Calculated properties

Formula & System & Functional & Remark & Result \\
\hline
amorphous organosilicate dielectric (SiCOH) containing one -CH3 group per silicon atom (simulated as Si22C22O33H66) & reaction Si-O + H2S → Si-SH + H-O of one molecule with one Si-O bond, one site picked for a low-lying TS, d(Si–O) = 1.63 Å, ∠Si–O–Si = 132°, attacked Si bound to 3 O + 1 C, leaving O to 2 Si & transition-state theory on r²SCAN+rVV10 & not checked against measurements; the glass is a bond-switching model; rough, as the saddle's unstable mode wasn't resolved; no tunnelling or back reaction & lg A at 25 °C (prefactor A in s⁻¹, incl. ZPVE contribution) 10.9; log10(k/s⁻¹) at 400 °C, with the molecule already next to the bond -2.0; common logarithm of the rate per bond in s⁻¹ at sorption equilibrium with 1 bar of gas at 400 °C -6.4; lg A at 400 °C (prefactor A in s⁻¹, incl. ZPVE contribution) 11.3; log10(k/s⁻¹) at 900 °C, with the molecule already next to the bond 3.8; common logarithm of the rate per bond in s⁻¹ at sorption equilibrium with 1 bar of gas at 900 °C -1.5 \\
GeSe2 glass & reaction Se-Se + HBr → Se-Br + H-Se of one molecule with one Se-Se bond, at one 2.34 Å bond picked for a low transition state and for a low product, with the attacked Se bonded to 1 Se and 1 Ge, and the leaving Se to 1 Se and 1 Ge at an angle of 101° to the bond & transition-state theory on r²SCAN+rVV10 & not checked against measurements; a learned potential made the glass; other bonds change too; the highest of 2 saddles; no tunnelling or back reaction & lg A at 25 °C (prefactor A in s⁻¹, incl. ZPVE contribution) 13.3; log10(k/s⁻¹) at 400 °C, with the molecule already next to the bond 4.7; lg A at 400 °C (prefactor A in s⁻¹, incl. ZPVE contribution) 13.2; log10(k/s⁻¹) at 900 °C, with the molecule already next to the bond 8.3; lg A at 900 °C (prefactor A in s⁻¹, incl. ZPVE contribution) 13.2 \\
amorphous Si4O5N2 & reaction Si-N + HBr → Si-Br + H-N of one molecule with one Si-N bond, at one 1.73 Å bond picked as typical, with the attacked Si bonded to 3 O and 1 N, and the leaving N to 3 Si at angles of 111° and 117° to the bond & transition-state theory on r²SCAN+rVV10 & not checked against measurements; a learned potential made the glass; the highest of 2 saddles; the attacked bond doesn't fully break; no tunnelling or back reaction & lg A at 900 °C (prefactor A in s⁻¹, incl. ZPVE contribution) 12.2 \\
Zn2SiO4 glass & reaction Zn-O + NH3 → Zn-NH2 + H-O of one molecule with one Zn-O bond, for one 1.98 Å bond chosen as representative, with 4 O around the Zn under attack and 1 Si plus 2 Zn around the leaving O, at 100° and 121° to the bond & transition-state theory on r²SCAN+rVV10 & not checked against measurements; a learned potential made the glass; other bonds change too; includes the molecule's move from another atom, where it may react more easily; the attacked bond doesn't fully break; no tunnelling or back reaction & lg A at 25 °C (prefactor A in s⁻¹, incl. ZPVE contribution) 13.6; lg A at 400 °C (prefactor A in s⁻¹, incl. ZPVE contribution) 13.2; lg A at 900 °C (prefactor A in s⁻¹, incl. ZPVE contribution) 13.1 \\
borosilicate glass (BSG) with 4 B atoms per 15 Si atoms (Si30B8O72 cell) & reaction Si-O + H2 → Si-H + H-O of one molecule with one Si-O bond, representative scissile bond of 1.63 Å, attacked Si center 4-fold coordinated by O, departing O 2-fold by Si with a bond angle of 126° & transition-state theory on r²SCAN+rVV10 & not checked against measurements; the glass is a bond-switching model; no tunnelling or back reaction & lg A at 25 °C (prefactor A in s⁻¹, incl. ZPVE contribution) 10.5; log10(k/s⁻¹) at 400 °C, with the molecule already next to the bond -9.6; common logarithm of the rate per bond in s⁻¹ at sorption equilibrium with 1 bar of gas at 400 °C -13.6; lg A at 400 °C (prefactor A in s⁻¹, incl. ZPVE contribution) 10.5; log10(k/s⁻¹) at 900 °C, with the molecule already next to the bond -1.2; common logarithm of the rate per bond in s⁻¹ at sorption equilibrium with 1 bar of gas at 900 °C -5.0 \\
amorphous Si46N32C26H28 (SiCN:H, [H] = 21 at.%) & reaction Si-N + HCl → Si-Cl + H-N of one molecule with one Si-N bond, at one 1.71 Å bond picked for a low transition state and as typical, with the attacked Si bonded to 1 H and 3 N, and the leaving N to 1 H and 2 Si at angles of 92° and 131° to the bond & transition-state theory on r²SCAN+rVV10 & not checked against measurements; the glass is a bond-switching model; the highest of 2 saddles; the attacked bond doesn't fully break; no tunnelling or back reaction & lg A at 25 °C (prefactor A in s⁻¹, incl. ZPVE contribution) 13.0; lg A at 400 °C (prefactor A in s⁻¹, incl. ZPVE contribution) 12.7; lg A at 900 °C (prefactor A in s⁻¹, incl. ZPVE contribution) 12.6 \\
Hf2Si2O5N2 glass & reaction Si-O + NH3 → Si-NH2 + H-O of one molecule with one Si-O bond, reacting bond Si–O, d = 1.59 Å, one site picked for a low TS, attacked Si: 3 O, 1 N neighbours, leaving O: 1 Si, 1 Hf neighbours at 132° to the bond & transition-state theory on r²SCAN+rVV10 & not checked against measurements; a learned potential made the glass; other bonds change too; the highest of 3 saddles; includes the molecule's move from another atom, where it may react more easily; rough, as the saddle's unstable mode wasn't resolved; no tunnelling or back reaction & lg A at 25 °C (prefactor A in s⁻¹, incl. ZPVE contribution) 12.9; lg A at 400 °C (prefactor A in s⁻¹, incl. ZPVE contribution) 12.6; lg A at 900 °C (prefactor A in s⁻¹, incl. ZPVE contribution) 12.5 \\
carbon-doped oxide (SiCOH) with one CH3 for every three Si (amorphous Si30C10O55H30 model) & reaction Si-CH3 + HBr → Si-Br + CH4 of one molecule with one Si-CH3 bond, single site chosen for a low-energy transition state: bond length 1.83 Å, Si under attack with 3 O and 1 C neighbors, departing C with 3 H and 1 Si neighbors and angles to the bond of 110°, 110° and 112° & transition-state theory on r²SCAN+rVV10 & not checked against measurements; the glass is a bond-switching model; no tunnelling or back reaction & lg A at 25 °C (prefactor A in s⁻¹, incl. ZPVE contribution) 12.1; log10(k/s⁻¹) at 400 °C, with the molecule already next to the bond 0.0; common logarithm of the rate per bond in s⁻¹ at sorption equilibrium with 1 bar of gas at 400 °C -5.7; lg A at 400 °C (prefactor A in s⁻¹, incl. ZPVE contribution) 12.1; log10(k/s⁻¹) at 900 °C, with the molecule already next to the bond 5.2; common logarithm of the rate per bond in s⁻¹ at sorption equilibrium with 1 bar of gas at 900 °C -1.0 \\
InGaZnO4 glass & reaction Zn-O + H2 → Zn-H + H-O of one molecule with one Zn-O bond, at one typical 2.05 Å bond of the attacked ZnO5 unit, leaving-group O attached to 2 In and 2 Zn, its other bonds at 94°, 101° and 118° to this one & transition-state theory on r²SCAN+rVV10 & not checked against measurements; a learned potential made the glass; reducing the cations instead may be far more favourable; rough, as the saddle's unstable mode wasn't resolved; no tunnelling or back reaction & lg A at 25 °C (prefactor A in s⁻¹, incl. ZPVE contribution) 12.9; lg A at 400 °C (prefactor A in s⁻¹, incl. ZPVE contribution) 12.8; lg A at 900 °C (prefactor A in s⁻¹, incl. ZPVE contribution) 12.7 \\
As2Se3 glass & reaction As-Se + HF → As-F + H-Se of one molecule with one As-Se bond, one site chosen for a low-lying TS, d(As–Se) = 2.49 Å, ∠As–Se–As = 90°, 3 Se on the attacked As, 2 As on the leaving Se & transition-state theory on r²SCAN+rVV10 & not checked against measurements; a learned potential made the glass; no tunnelling or back reaction & lg A at 900 °C (prefactor A in s⁻¹, incl. ZPVE contribution) 13.1 \\
La2Hf2O7 glass & reaction Hf-O + H2 → Hf-H + H-O of one molecule with one Hf-O bond, for one 1.98 Å Hf–O bond chosen for a low-energy transition state, attacked Hf bonded to 6 O, leaving O bonded to 1 Hf and 2 La at 106° and 128° to that bond & transition-state theory on r²SCAN+rVV10 & not checked against measurements; a learned potential made the glass; other bonds change too; rough, as the saddle's unstable mode wasn't resolved; the attacked bond doesn't fully break; no tunnelling or back reaction & lg A at 25 °C (prefactor A in s⁻¹, incl. ZPVE contribution) 12.8; lg A at 400 °C (prefactor A in s⁻¹, incl. ZPVE contribution) 12.5; lg A at 900 °C (prefactor A in s⁻¹, incl. ZPVE contribution) 12.3 \\
a-SiC:H (42 at.% H, Si40C44H60) & reaction Si-CH3 + CH3OH → Si-OCH3 + CH4 of one molecule with one Si-CH3 bond, at one typical 1.88 Å bond of the attacked SiC4 unit, leaving-group C attached to 3 H and 1 Si, its other bonds at 106°, 108° and 120° to this one & transition-state theory on r²SCAN+rVV10 & not checked against measurements; the glass is a bond-switching model; no tunnelling or back reaction & lg A at 900 °C (prefactor A in s⁻¹, incl. ZPVE contribution) 13.8 \\
organosilicate glass (SiCOH) with 25% of the bridging O atoms replaced by CH2 (Si32C16O48H32 supercell) & reaction Si-C + H2S → Si-SH + H-C of one molecule with one Si-C bond, attack on Si bonded to 2 O and 2 C, cleaving one typical 1.85 Å bond to C that carries 2 H and 2 Si, at 110°, 110° and 111° to that bond & transition-state theory on r²SCAN+rVV10 & not checked against measurements; the glass is a bond-switching model; no tunnelling or back reaction & lg A at 900 °C (prefactor A in s⁻¹, incl. ZPVE contribution) 11.6 \\
amorphous sp² network of BN & reaction B-N + H2S → B-SH + H-N of one molecule with one B-N bond, single typical site: bond length 1.46 Å, B under attack with 3 N neighbors, departing N with 3 B neighbors and angles to the bond of 121° and 129° & transition-state theory on r²SCAN+rVV10 & not checked against measurements; the glass is a bond-switching model; no tunnelling or back reaction & lg A at 900 °C (prefactor A in s⁻¹, incl. ZPVE contribution) 12.1 \\
TiSi2O6 glass & reaction Si-O + NH3 → Si-NH2 + H-O of one molecule with one Si-O bond, representative scissile bond of 1.61 Å, attacked Si center 4-fold coordinated by O, departing O 2-fold by Si with a bond angle of 134° & transition-state theory on r²SCAN+rVV10 & not checked against measurements; a learned potential made the glass; other bonds change too; includes the molecule's move from another atom, where it may react more easily; the attacked bond doesn't fully break; no tunnelling or back reaction & lg A at 25 °C (prefactor A in s⁻¹, incl. ZPVE contribution) 14.2; lg A at 400 °C (prefactor A in s⁻¹, incl. ZPVE contribution) 13.4; lg A at 900 °C (prefactor A in s⁻¹, incl. ZPVE contribution) 13.2 \\